First-principles data

Formula & Symmetry & System & Functional & Remark & Result \\
\hline
phosphorus incorporated on the aluminum sublattice at the Σ5 (210) symmetric tilt grain boundary about [001] in CsCl-type NiAl & - & solute coverage 1.36 atoms/nm² & PBEsol + Landauer transport & the same calculation in r2SCAN missed its lab check on pure metals' clean boundaries; may not be converged & specific resistance added to the clean boundary's 0.019 fΩ m²; specific resistance 0.802 fΩ m²; mean electron reflection probability 45.1 %; Landauer conductance per area 0.5616 ×10¹⁵ S/m² \\
amorphous SiO$_2$ surface bearing 4.1 OH per square nanometre & - & etch step (*O)2SiF2 + HF(g) + NH3(g) → (*O)SiF3 + *OH + NH3(g) (HF breaking the Si-O back bond, with NH3 as the proton's relay), bonded neighbors of one Si in the initial state: F (1.58 Å), F (1.58 Å), O (1.59 Å), O (1.61 Å), lateral cell area 1.45 nm² & rev-vdW-DF2//r2SCAN+rVV10 & not checked against measurements; a better way to the gas may need less; one patch of a glass that a learned potential made; one site of one small amorphous model; the product is barely a minimum; the reference surface relaxed to a lower form; the surface is metastable, as it has a lower form & desorption energy of the gaseous product 0.81 eV \\
indium gallium oxide (amorphous, 1 In per 1 Ga) & - & In atom (bonded to 4 O and 1 H; to 5 O without the defect; 1.89 Å from the defect) at an O vacancy holding one H (charge +1; as H on metal; the missing O was bonded to 1 In and 2 Ga; nearest metals Ga at 1.6 Å, In at 2.2 Å, Ga at 2.8 Å, In at 3.4 Å and Ga at 3.6 Å) & DFT (r2SCAN) & such values missed their lab check, which had only other elements; a learned potential made the glass; includes a lasting rearrangement of the glass; the sign means little, as η is near 1 & quadrupole coupling C_Q of ¹¹⁵In 253 MHz; field-gradient asymmetry η 0.91 \\
H-terminated Si(100)-(2×1) (one H per dimer atom) & - & band of the Si-H stretch of SiH bonded to three Si (the lower in wavenumber of 2 such; one mode per cell) at the reacting site after the step Si-H* + Mo(NtBu)2(NMe2)2 → Si-Mo(NtBu)2(NMe2)* + HNMe2, supercell cross-section 1.2 nm² & rev-vdW-DF2 & the product may have lower forms & mean length of the stretching bonds 1.509 Å \\
a-InGaZnO (In:Ga:Zn = 10:1:1) & - & O atom (bonded to 3 In and 1 Ga at 1.90 to 2.46 Å), quenched structure 7, no defects & HSE06 on r2SCAN geometries & such values missed their lab check; a learned potential made the glass & quadrupole coupling C_Q of ¹⁷O 3.25 MHz \\
gaseous GeH3(SiH3) & - & name: (silyl)germane & binary-encounter-Bethe (BEB) theory on G0W0 levels//ωB97X-D3(BJ) & not checked against measurements & total electron-impact ionization cross section at 12 eV 0.236 Å²; total electron-impact ionization cross section at 15 eV 1.82 Å²; total electron-impact ionization cross section at 20 eV 4.45 Å²; total electron-impact ionization cross section at 30 eV 7.79 Å²; total electron-impact ionization cross section at 50 eV 9.63 Å²; total electron-impact ionization cross section at 70 eV 9.56 Å² \\
β-Ga$_2$O$_3$ & - & $\mathrm{F_{O}}$-$\mathrm{Ca_{Ga}}$ associate, 0 charge state, on the oxygen site coordinated by 3 Ga at 1.84 to 1.94 Å and the gallium site coordinated by 6 O at 1.94 to 2.07 Å & DFT (r2SCAN) & - & Bader charge of O (one atom 3.0 Å from the defect's centre) -1.30 e; Bader charge of O (one atom 3.1 Å from the defect's centre) -1.31 e; Bader charge of O (one atom 3.4 Å from the defect's centre) -1.32 e; Bader charge of O (one atom 3.6 Å from the defect's centre) -1.28 e; Bader charge of O (mean over 3 atoms 3.7 Å from the defect's centre) -1.30 e \\
stibnite Sb$_2$S$_3$ & Pnma, orthorhombic & $\mathrm{Cr_{Sb}}$, 4c Wyckoff site, 5 S neighbors, mean distance 2.70 Å & r2SCAN+rVV10 & - & distance from the Cr atom to its nearest neighbour, S (charge 0) 2.31 Å; displacement of the Cr atom from the lattice site (charge 0) 0.32 Å; distance from the Cr atom to its nearest neighbour, S (charge -1) 2.48 Å; displacement of the Cr atom from the lattice site (charge -1) 0.32 Å; distance from the Cr atom to its nearest neighbour, S (charge -3) 2.48 Å; displacement of the Cr atom from the lattice site (charge -3) 0.33 Å \\
the reaction SiHCl3* → SiHCl2* + Cl* on Co/Si-terminated CoSi(100) precovered with 20.5 Co per nm² & - & 1.17 nm² cell & RPBE//rev-vdW-DF2 & it may split as it lands; further bonds break past the saddle; the reactant is unbound in this method, so this means little & activation barrier from the adsorbed reactant 0.54 eV \\
indium gallium oxide (amorphous, 2 In per 1 Ga) & - & In atom (with a share of the trapped electrons; neighbours O at 2.10, 2.17, 2.27 and 2.37 Å; nearest metal In at 2.97 Å; 1.59 Å from the defect) at an O vacancy with one H 4.1 Å away (charge -1; as H on metal; the missing O was bonded to 1 In and 2 Ga; the metals nearest to the vacant site are In at 1.6 Å, In at 1.6 Å, In at 2.9 Å, In at 3.2 Å and Ga at 3.5 Å) & HSE06 ΔSCF on r2SCAN geometries & not checked against measurements; a learned potential made the glass; metals trap two of the electrons, and in HSE06 such forms are almost never as stable as charge +1; without the cell's charged background, about 0.2 eV higher per unit of positive charge & core-level In 3d binding-energy shift (relative to its element's mean in the defect-free film) -0.32 eV \\
Al(CH$_3$CH(CH$_2$)CH$_3$)F$_2$ adsorbed on Al-terminated Ni$_2$Al$_3$(10$\bar{1}$1) & - & - & RPBE//rev-vdW-DF2 & the same calculation in rev-vdW-DF2 missed its lab check on binding energies & harmonic free energy of adsorption at 10 Pa (200 °C) -0.25 eV; harmonic free energy of adsorption at 10 Pa (300 °C) 0.03 eV; harmonic free energy of adsorption at 10 Pa (400 °C) 0.31 eV \\
Fe solute atom at a CSL interface of Cu(111) and Ru(0001) & - & substituted for Cu at a distance of 3.2 Å from the interface, solute areal density 1/(0.72 nm²), lattice-matched with 13:12 surface cells at a relative rotation of 16.1°, Ru lattice strained -2.7% and -2.7% & DFT (r2SCAN) & not checked against measurements; an idealized interface, with no sites tried inside the Ru & segregation energy from a substitutional site in bulk Cu (negative if bound) -0.08 eV \\
NiSi & Pnma, orthorhombic & pair of off-center substitutional O atoms on Ni sites, MnP-type structure, 96-site supercell, pair separation 2.80 Å, ideal site separation 3.34 Å, 1 shared host neighbour(s), each O coordinated by 3 Si & DFT (r2SCAN) & - & change in the relaxation volume on pairing 0.8 Å³; largest displacement of a host atom 0.27 Å; Bader charge of O -1.71 e; shortest O-Si distance 1.73 Å; displacement of O off the lattice site 1.16 Å \\
one oxygen atom introduced into the amorphous Cu$_{50}$Ta$_{50}$ structure & - & single cell, lowest-energy configuration, local environment Ta (2.12, 2.15, 2.17, 2.24, 2.25, 2.31 Å), no ZPE & RPBE on rescaled r2SCAN geometries & not checked against measurements; a learned potential made the glass & solution energy at the most stable site (per atom, from triplet O2 gas) -3.36 eV \\
pristine monoclinic HfO$_2$(001) & - & C atom (bonded to 2 H, C and Ga; one of 2 alike) of intact adsorbed GaEt3, surface coverage 0.95 nm⁻² & PBEsol ΔSCF on r2SCAN+rVV10 geometries & not checked against measurements; the surface is metastable, as it has a lower form & core-level C 1s binding-energy shift (relative to C bonded to 2 H, C and Ga in gaseous GaEt3) -0.63 eV \\
V_O + H near the interface of a-La$_2$O$_3$ on a-HfO$_2$ & - & 0.5 Å deep in a-HfO$_2$, measured from interface 1 & DFT (r2SCAN) & one site in one model; a lower structure may be missing; the passivant doesn't stay bonded at the defect; includes a wider rearrangement of the stack; not checked against measurements & passivation reaction energy (negative if exothermic) exchanging atoms with H2 molecules (Fermi level at mid-gap of amorphous La2O3) -0.39 eV \\